{"formula": "amorphous InGaO_x (In/Ga = 1/2)", "case": "O atom (neighbours Ga at 1.90 Å (which has 5 O), In at 2.04 Å (6 O), In at 2.07 Å (5 O); 3.62 Å from the defect) at an O vacancy (charge 0; the missing O was bonded to 1 In and 2 Ga; nearest metals Ga at 1.4 Å, Ga at 2.0 Å, In at 2.1 Å, Ga at 3.4 Å and Ga at 3.4 Å)", "xc": "HSE06 on r2SCAN geometries", "remark": "such values missed their lab check; a learned potential made the glass", "quadrupole coupling C_Q of ¹⁷O [MHz]": 4.36, "field-gradient asymmetry η": 0.47}
{"formula": "a-InGaZnO (In:Ga:Zn = 4:1:1)", "case": "O atom (bonded to 4 In at 2.05 to 2.25 Å), defect-free, melt-quenched sample 4", "xc": "LAK on r2SCAN geometries", "remark": "such values missed their lab check; a learned potential made the glass", "quadrupole coupling C_Q of ¹⁷O [MHz]": -1.92}
{"formula": "amorphous In-Ga oxide (In:Ga = 3:1)", "case": "O atom (bonded to 4 In; 2.58 Å from the defect) at an O vacancy holding one H (charge -1; as H on metal; the missing O was bonded to 2 In and 1 Ga; nearest metals In at 2.0 Å, In at 2.0 Å, In at 3.4 Å, In at 3.4 Å and In at 3.5 Å)", "xc": "LAK on r2SCAN geometries", "remark": "such values missed their lab check; a learned potential made the glass; metals trap two of the electrons, and in HSE06 such forms are almost never as stable as charge +1", "quadrupole coupling C_Q of ¹⁷O [MHz]": -1.76}
{"formula": "low-density amorphous InGaZnO4 (5.53 g/cm³)", "case": "O atom (bonded to 3 Ga at 1.82 to 2.10 Å), defect-free, melt-quenched sample 1", "xc": "DFT-r2SCAN", "remark": "such values missed their lab check; a learned potential made the glass", "quadrupole coupling C_Q of ¹⁷O [MHz]": 5.24, "field-gradient asymmetry η": 0.67}
{"formula": "a-InGaZnO (In:Ga:Zn = 10:1:1)", "case": "O atom (bonded to 3 In at 2.04 to 2.15 Å), defect-free, melt-quenched sample 2", "xc": "HSE06 on r2SCAN geometries", "remark": "such values missed their lab check; a learned potential made the glass", "quadrupole coupling C_Q of ¹⁷O [MHz]": 3.90}
{"formula": "a-InGaZnO (In:Ga:Zn = 1:3:6)", "case": "O atom (bonded to 1 Ga and 2 Zn; 2.95 Å from the defect) at interstitial H (charge -1; as H on metal; nearest metals Zn at 1.6 Å, Zn at 1.6 Å, In at 2.7 Å, Zn at 3.1 Å and Zn at 3.2 Å)", "xc": "LAK on r2SCAN geometries", "remark": "such values missed their lab check; a learned potential made the glass; usually not the lowest form at this charge; includes a lasting rearrangement of the glass", "quadrupole coupling C_Q of ¹⁷O [MHz]": 4.87}
{"formula": "amorphous GaZnO_x (Ga/Zn = 1/5)", "case": "O atom (bonded to 1 Ga and 2 Zn at 1.82 to 1.97 Å) (the higher in coupling of 2 such), defect-free, melt-quenched sample 1", "xc": "LAK on r2SCAN geometries", "remark": "such values missed their lab check; a learned potential made the glass", "quadrupole coupling C_Q of ¹⁷O [MHz]": 4.93}
{"formula": "a-InGaZnO (In:Ga:Zn = 2:1:2)", "case": "O atom (bonded to 1 In, 1 Ga and 1 Zn; 2.47 Å from the defect) at an O vacancy (charge 0; the missing O was bonded to 2 In and 2 Zn; nearest metals Zn at 1.8 Å, In at 1.9 Å, Zn at 2.2 Å, In at 2.5 Å and In at 2.9 Å)", "xc": "DFT-r2SCAN", "remark": "such values missed their lab check; a learned potential made the glass; it may ionize in a larger cell", "quadrupole coupling C_Q of ¹⁷O [MHz]": -2.51, "field-gradient asymmetry η": 0.82}